Simulation summary

According to PET-MAD, harmonic, on a structure that the potential relaxed and DFT didn't, NaGa3P2S2 (space group No. 115) (element: Na) has a frequency of the softest zone-centre optic mode with a machine-learning interatomic potential (negative when imaginary) of 64 cm-1, a highest zone-centre mode wavenumber from an ML force field neglecting LO/TO splitting of 390 cm-1, a lowest phonon frequency at cell-doubling wavevectors from a machine-learning potential (negative if imaginary) of 14 cm-1, a frequency of the most unstable phonon mode with a machine-learned interatomic potential (negative, or 0 if all modes are stable) of 0 cm-1, a MLIP maximum phonon frequency of 404 cm-1 and an average vibrational frequency calculated with a machine-learned force field of 226 cm-1. At the a learned potential, harmonic, on a structure that the potential relaxed and DFT didn't level, LiSrAlAs2 (space group I-4m2) (element: Sr) shows a frequency of the softest zone-centre optic mode with a machine-learning interatomic potential (negative when imaginary) of 83 cm-1, a highest zone-centre mode wavenumber from an ML force field neglecting LO/TO splitting of 435 cm-1, a lowest phonon frequency at cell-doubling wavevectors from a machine-learning potential (negative if imaginary) of 37 cm-1, a frequency of the most unstable phonon mode with a machine-learned interatomic potential (negative, or 0 if all modes are stable) of 0 cm-1, a MLIP maximum phonon frequency of 473 cm-1 and an average vibrational frequency calculated with a machine-learned force field of 212 cm-1. According to PET-MAD, harmonic (on a structure that the potential relaxed and DFT didn't), RaCd2As2 (space group No. 139) has a frequency of the softest zone-centre optic mode with a machine-learning interatomic potential (negative when imaginary) of 32 cm-1, a highest zone-centre mode wavenumber from an ML force field neglecting LO/TO splitting of 161 cm-1, a lowest phonon frequency at cell-doubling wavevectors from a machine-learning potential (negative if imaginary) of 22 cm-1, a frequency of the most unstable phonon mode with a machine-learned interatomic potential (negative, or 0 if all modes are stable) of 0 cm-1, a MLIP maximum phonon frequency of 191 cm-1 and an average vibrational frequency calculated with a machine-learned force field of 93 cm-1. At the a learned potential, harmonic, on a structure that the potential relaxed and DFT didn't level, RbNaCdTe2 (space group I-4m2) (element: Rb) shows a frequency of the softest zone-centre optic mode with a machine-learning interatomic potential (negative when imaginary) of 49 cm-1, a highest zone-centre mode wavenumber from an ML force field neglecting LO/TO splitting of 218 cm-1, a lowest phonon frequency at cell-doubling wavevectors from a machine-learning potential (negative if imaginary) of 17 cm-1, a frequency of the most unstable phonon mode with a machine-learned interatomic potential (negative, or 0 if all modes are stable) of 0 cm-1, a MLIP maximum phonon frequency of 225 cm-1 and an average vibrational frequency calculated with a machine-learned force field of 102 cm-1. According to PET-MAD, harmonic (on a structure that the potential relaxed and DFT didn't), Ba2SrSnN (space group No. 166) has a frequency of the softest zone-centre optic mode with a machine-learning interatomic potential (negative when imaginary) of 40 cm-1, a highest zone-centre mode wavenumber from an ML force field neglecting LO/TO splitting of 388 cm-1, a lowest phonon frequency at cell-doubling wavevectors from a machine-learning potential (negative if imaginary) of 18 cm-1, a frequency of the most unstable phonon mode with a machine-learned interatomic potential (negative, or 0 if all modes are stable) of 0 cm-1, a MLIP maximum phonon frequency of 397 cm-1 and an average vibrational frequency calculated with a machine-learned force field of 119 cm-1. According to a learned potential, harmonic, on a structure that the potential relaxed and DFT didn't, LiBeSb (space group P63mc) has a frequency of the softest zone-centre optic mode with a machine-learning interatomic potential (negative when imaginary) of 97 cm-1, a highest zone-centre mode wavenumber from an ML force field neglecting LO/TO splitting of 470 cm-1, a lowest phonon frequency at cell-doubling wavevectors from a machine-learning potential (negative if imaginary) of 70 cm-1, a frequency of the most unstable phonon mode with a machine-learned interatomic potential (negative, or 0 if all modes are stable) of 0 cm-1, a MLIP maximum phonon frequency of 518 cm-1 and an average vibrational frequency calculated with a machine-learned force field of 274 cm-1. At the a learned potential, harmonic, on a structure that the potential relaxed and DFT didn't level, Ge3SeS5 (space group No. 9) shows a frequency of the softest zone-centre optic mode with a machine-learning interatomic potential (negative when imaginary) of 35 cm-1, a highest zone-centre mode wavenumber from an ML force field neglecting LO/TO splitting of 448 cm-1, a lowest phonon frequency at cell-doubling wavevectors from a machine-learning potential (negative if imaginary) of 16 cm-1, a frequency of the most unstable phonon mode with a machine-learned interatomic potential (negative, or 0 if all modes are stable) of 0 cm-1, a MLIP maximum phonon frequency of 454 cm-1 and an average vibrational frequency calculated with a machine-learned force field of 232 cm-1. At the PET-MAD, harmonic (on a structure that the potential relaxed and DFT didn't) level, Sn2C8(P2O7) (space group P-3) shows a frequency of the softest zone-centre optic mode with a machine-learning interatomic potential (negative when imaginary) of -101 cm-1, a highest zone-centre mode wavenumber from an ML force field neglecting LO/TO splitting of 1402 cm-1, a lowest phonon frequency at cell-doubling wavevectors from a machine-learning potential (negative if imaginary) of -101 cm-1, a frequency of the most unstable phonon mode with a machine-learned interatomic potential (negative, or 0 if all modes are stable) of -101 cm-1 and a MLIP maximum phonon frequency of 1432 cm-1. At the PET-MAD, harmonic, on a structure that the potential relaxed and DFT didn't level, PbTaO4 (space group No. 15) shows a frequency of the softest zone-centre optic mode with a machine-learning interatomic potential (negative when imaginary) of 45 cm-1, a highest zone-centre mode wavenumber from an ML force field neglecting LO/TO splitting of 878 cm-1, a lowest phonon frequency at cell-doubling wavevectors from a machine-learning potential (negative if imaginary) of 28 cm-1, a frequency of the most unstable phonon mode with a machine-learned interatomic potential (negative, or 0 if all modes are stable) of 0 cm-1, a MLIP maximum phonon frequency of 890 cm-1 and an average vibrational frequency calculated with a machine-learned force field of 328 cm-1. At the a learned potential, harmonic, on a structure that the potential relaxed and DFT didn't level, Cs2AgAlC6 (space group No. 25) shows a frequency of the softest zone-centre optic mode with a machine-learning interatomic potential (negative when imaginary) of 30 cm-1, a highest zone-centre mode wavenumber from an ML force field neglecting LO/TO splitting of 2029 cm-1, a lowest phonon frequency at cell-doubling wavevectors from a machine-learning potential (negative if imaginary) of 18 cm-1, a frequency of the most unstable phonon mode with a machine-learned interatomic potential (negative, or 0 if all modes are stable) of 0 cm-1, a MLIP maximum phonon frequency of 2031 cm-1 and an average vibrational frequency calculated with a machine-learned force field of 430 cm-1. At the PET-MAD, harmonic (on a structure that the potential relaxed and DFT didn't) level, YNbN2I2 (space group No. 13) shows a frequency of the softest zone-centre optic mode with a machine-learning interatomic potential (negative when imaginary) of 26 cm-1, a highest zone-centre mode wavenumber from an ML force field neglecting LO/TO splitting of 751 cm-1, a lowest phonon frequency at cell-doubling wavevectors from a machine-learning potential (negative if imaginary) of -25 cm-1, a frequency of the most unstable phonon mode with a machine-learned interatomic potential (negative, or 0 if all modes are stable) of -25 cm-1 and a MLIP maximum phonon frequency of 755 cm-1. At the PET-MAD, harmonic (on a structure that the potential relaxed and DFT didn't) level, ZnCN2 (space group Cm) shows a frequency of the softest zone-centre optic mode with a machine-learning interatomic potential (negative when imaginary) of -133 cm-1, a highest zone-centre mode wavenumber from an ML force field neglecting LO/TO splitting of 2087 cm-1, a lowest phonon frequency at cell-doubling wavevectors from a machine-learning potential (negative if imaginary) of -133 cm-1, a frequency of the most unstable phonon mode with a machine-learned interatomic potential (negative, or 0 if all modes are stable) of -133 cm-1 and a MLIP maximum phonon frequency of 2182 cm-1. At the PET-MAD, harmonic (on a structure that the potential relaxed and DFT didn't) level, YSb3F12 (space group Cm) shows a frequency of the softest zone-centre optic mode with a machine-learning interatomic potential (negative when imaginary) of 60 cm-1, a highest zone-centre mode wavenumber from an ML force field neglecting LO/TO splitting of 578 cm-1, a lowest phonon frequency at cell-doubling wavevectors from a machine-learning potential (negative if imaginary) of 35 cm-1, a frequency of the most unstable phonon mode with a machine-learned interatomic potential (negative, or 0 if all modes are stable) of 0 cm-1, a MLIP maximum phonon frequency of 601 cm-1 and an average vibrational frequency calculated with a machine-learned force field of 244 cm-1. At the PET-OMat, harmonic (on a structure that the potential relaxed and DFT didn't) level, Sr3Ir2O9 (space group R-3m) shows a frequency of the softest zone-centre optic mode with a machine-learning interatomic potential (negative when imaginary) of -133 cm-1, a highest zone-centre mode wavenumber from an ML force field neglecting LO/TO splitting of 737 cm-1, a lowest phonon frequency at cell-doubling wavevectors from a machine-learning potential (negative if imaginary) of -122 cm-1, a frequency of the most unstable phonon mode with a machine-learned interatomic potential (negative, or 0 if all modes are stable) of -133 cm-1 and a MLIP maximum phonon frequency of 741 cm-1. At the PET-MAD, harmonic (on a structure that the potential relaxed and DFT didn't) level, NaTi2O2 (space group R-3m) (element: Ti) shows a frequency of the softest zone-centre optic mode with a machine-learning interatomic potential (negative when imaginary) of 149 cm-1, a highest zone-centre mode wavenumber from an ML force field neglecting LO/TO splitting of 629 cm-1, a lowest phonon frequency at cell-doubling wavevectors from a machine-learning potential (negative if imaginary) of 72 cm-1, a frequency of the most unstable phonon mode with a machine-learned interatomic potential (negative, or 0 if all modes are stable) of 0 cm-1, a MLIP maximum phonon frequency of 629 cm-1 and an average vibrational frequency calculated with a machine-learned force field of 309 cm-1. According to a learned potential, harmonic, on a structure that the potential relaxed and DFT didn't, PtSi2As2 (space group No. 4) has a frequency of the softest zone-centre optic mode with a machine-learning interatomic potential (negative when imaginary) of 102 cm-1, a highest zone-centre mode wavenumber from an ML force field neglecting LO/TO splitting of 454 cm-1, a lowest phonon frequency at cell-doubling wavevectors from a machine-learning potential (negative if imaginary) of 67 cm-1, a frequency of the most unstable phonon mode with a machine-learned interatomic potential (negative, or 0 if all modes are stable) of 0 cm-1, a MLIP maximum phonon frequency of 461 cm-1 and an average vibrational frequency calculated with a machine-learned force field of 249 cm-1.